rev-vdW-DF2 run on Cu_4 on Cl-terminated Si(100)-(2×1), one Cl per dimer atom, unreacted with the surface (remark: the same calculation in r2SCAN+rVV10 missed its lab check; an atom lies within the surface; rests on an intact structure that is metastable against reacting with the surface; the flat form isn't level) finished: energy of the heaped or upright form less the flat-lying form = -0.15 eV
PBEsol run on a 5-atom W cluster on TiN(111), with a full layer of O in the places of the next N, and H on one O in three, unreacted with the surface (remark: the same calculation in r2SCAN+rVV10 missed its lab check; rests on an intact structure that is metastable against reacting with the surface; an idealized termination; the flat form isn't level) finished: energy of the heaped or upright form less the flat-lying form = -1.84 eV
HSE06+D3(BJ)//r2SCAN+rVV10 run on Mo2 cluster on freestanding monolayer MoS2 with one in 16 top S atoms missing, unreacted with the surface (remark: the same calculation in r2SCAN+rVV10 missed its lab check; only one of the forms has an atom in the vacancy; rests on an intact structure that is metastable against reacting with the surface; the program warned about an electronic state; the flat form isn't level) finished: energy of the heaped or upright form less the flat-lying form = 2.94 eV
PBEsol run on Mo_5 cluster on monolayer MoSe2, unreacted with the surface (remark: the same calculation in r2SCAN+rVV10 missed its lab check; the flat form isn't level) finished: energy of the heaped or upright form less the flat-lying form = -1.64 eV
r2SCAN+rVV10 run on a 5-atom Ag cluster on θ-TaN(0001), with a full layer of NH in the places of the next N, unreacted with the surface (remark: this method missed its lab check; a larger cell may hold a lower, longer shape; the program warned about an electronic state; the slab's magnetism may be an artefact; an idealized termination) finished: energy of the heaped or upright form less the flat-lying form = -0.42 eV
PBEsol run on adsorbed Al cluster of size n = 4 on Ir(111), unreacted with the surface (remark: the same calculation in r2SCAN+rVV10 missed its lab check) finished: energy of the heaped or upright form less the flat-lying form = 1.67 eV
r2SCAN+rVV10 run on a 3-atom Ru cluster on Rh(111), unreacted with the surface (remark: this method missed its lab check; the slab's magnetism may be an artefact; its magnetic state differs between methods) finished: energy of the heaped or upright form less the flat-lying form = 1.77 eV
rev-vdW-DF2 run on In_3 on clean MgO(100), unreacted with the surface (remark: the same calculation in r2SCAN+rVV10 missed its lab check) finished: energy of the heaped or upright form less the flat-lying form = 0.28 eV
r2SCAN+rVV10 run on Ta_6 on tetragonal W2N (β-Mo2N type), clean (001) surface, unreacted with the surface (remark: this method missed its lab check; a larger cell may hold a lower, longer shape; rests on an intact structure that is metastable against reacting with the surface; the slab's magnetism may be an artefact; the surface is metastable, as it has a lower form) finished: energy of the heaped or upright form less the flat-lying form = 0.69 eV
r2SCAN+rVV10 run on 3-atom Ag cluster on clean beta-phase Si3N4(0001), unreacted with the surface (remark: this method missed its lab check; the surface is metastable, as it has a lower form; the flat form isn't level) finished: energy of the heaped or upright form less the flat-lying form = 1.26 eV
r2SCAN+rVV10 run on a 4-atom Mo cluster on α-cristobalite SiO2(101) with 4.9 Si-H per nm², unreacted with the surface (remark: this method missed its lab check; rests on an intact structure that is metastable against reacting with the surface; the flat form may be barely stable, or a saddle; the heaped form may be barely stable, or a saddle; the flat form isn't level) finished: energy of the heaped or upright form less the flat-lying form = -1.10 eV
RPBE run on a 3-atom Cu cluster on bare β-Mo2N(001), unreacted with the surface (remark: the same calculation in r2SCAN+rVV10 missed its lab check; a much lower form may have been missed) finished: energy of the heaped or upright form less the flat-lying form = 1.85 eV
HSE06+D3(BJ)//r2SCAN+rVV10 run on a 2-atom Re cluster on monolayer WSe2, unreacted with the surface (remark: the same calculation in r2SCAN+rVV10 missed its lab check; rests on an intact structure that is metastable against reacting with the surface) finished: energy of the heaped or upright form less the flat-lying form = -0.75 eV
r2SCAN+rVV10 run on adsorbed Rh 6-mer on clean rutile-type TiO2(110), unreacted with the surface (remark: this method missed its lab check; depends on the slab's thickness) finished: energy of the heaped or upright form less the flat-lying form = -1.01 eV
PBEsol run on adsorbed Mo3 cluster on the basal plane of monolayer 1T-SnS2, unreacted with the surface (remark: the same calculation in r2SCAN+rVV10 missed its lab check; a much lower form may have been missed; rests on an intact structure that is metastable against reacting with the surface; the flat form isn't level) finished: energy of the heaped or upright form less the flat-lying form = 1.62 eV
r2SCAN+rVV10 run on a 3-atom Ta cluster on hydroxylated α-Al2O3(0001), with 15.3 bridging OH per nm², unreacted with the surface (remark: this method missed its lab check; rests on an intact structure that is metastable against reacting with the surface) finished: energy of the heaped or upright form less the flat-lying form = -0.20 eV
rev-vdW-DF2 run on a 5-atom Ag cluster on bare GaN(10-10), unreacted with the surface (remark: the same calculation in r2SCAN+rVV10 missed its lab check) finished: energy of the heaped or upright form less the flat-lying form = 0.11 eV
RPBE run on Rh_2 on clean NiAl(110), unreacted with the surface (remark: the same calculation in r2SCAN+rVV10 missed its lab check) finished: energy of the heaped or upright form less the flat-lying form = 2.61 eV
r2SCAN+rVV10 run on a 6-atom Co cluster on monolayer 1T-HfS2, unreacted with the surface (remark: this method missed its lab check; a larger cell may hold a lower, longer shape; rests on an intact structure that is metastable against reacting with the surface; the flat form isn't level) finished: energy of the heaped or upright form less the flat-lying form = -0.18 eV
r2SCAN+rVV10 run on a 6-atom Al cluster on W(110), unreacted with the surface (remark: this method missed its lab check) finished: energy of the heaped or upright form less the flat-lying form = 1.18 eV
RPA@PBEsol//r2SCAN+rVV10 run on Au_4 on monolayer h-BN, unreacted with the surface (remark: the flat form may be barely stable, or a saddle; not checked against measurements; its convergence wasn't tested) finished: energy of the heaped or upright form less the flat-lying form = -0.48 eV
r2SCAN+rVV10 run on a 4-atom Sb cluster on Ru(0001), unreacted with the surface (remark: this method missed its lab check; a larger cell may hold a lower, longer shape) finished: energy of the heaped or upright form less the flat-lying form = 3.45 eV
PBEsol run on a 3-atom Au cluster on bare wurtzite ZnO(10-10), unreacted with the surface (remark: the same calculation in r2SCAN+rVV10 missed its lab check; the flat form isn't level) finished: energy of the heaped or upright form less the flat-lying form = 0.05 eV
RPBE run on adsorbed Cu cluster of size n = 5 on Ag(111), unreacted with the surface (remark: the same calculation in r2SCAN+rVV10 missed its lab check) finished: energy of the heaped or upright form less the flat-lying form = 0.08 eV
PBEsol run on Rh_4 on clean TiC(100), unreacted with the surface (remark: the same calculation in r2SCAN+rVV10 missed its lab check; rests on an intact structure that is metastable against reacting with the surface) finished: energy of the heaped or upright form less the flat-lying form = 1.51 eV
PBEsol run on a 5-atom Sn cluster on Mo(110), unreacted with the surface (remark: the same calculation in r2SCAN+rVV10 missed its lab check) finished: energy of the heaped or upright form less the flat-lying form = 1.19 eV
RPBE run on Ir_5 on clean W-terminated WC(0001), unreacted with the surface (remark: the same calculation in r2SCAN+rVV10 missed its lab check; a larger cell may hold a lower, longer shape) finished: energy of the heaped or upright form less the flat-lying form = 2.63 eV
rev-vdW-DF2 run on Mn4 cluster adsorbed on graphene, unreacted with the surface (remark: the same calculation in r2SCAN+rVV10 missed its lab check) finished: energy of the heaped or upright form less the flat-lying form = -1.03 eV
PBEsol run on Ag_3 supported on non-terminated Ge(100) with a p(2×2) buckled-dimer structure, unreacted with the surface (remark: the same calculation in r2SCAN+rVV10 missed its lab check; may include a change of the surface itself; an atom lies within the surface) finished: energy of the heaped or upright form less the flat-lying form = 0.70 eV
PBEsol run on a 4-atom W cluster on monolayer WS2, unreacted with the surface (remark: the same calculation in r2SCAN+rVV10 missed its lab check; rests on an intact structure that is metastable against reacting with the surface) finished: energy of the heaped or upright form less the flat-lying form = -1.49 eV
r2SCAN+rVV10 run on a 6-atom Ag cluster on bare InP(110), unreacted with the surface (remark: this method missed its lab check; a larger cell may hold a lower, longer shape) finished: energy of the heaped or upright form less the flat-lying form = 0.02 eV
r2SCAN+rVV10 run on Ta_5 on clean TaC(100), unreacted with the surface (remark: this method missed its lab check) finished: energy of the heaped or upright form less the flat-lying form = -0.04 eV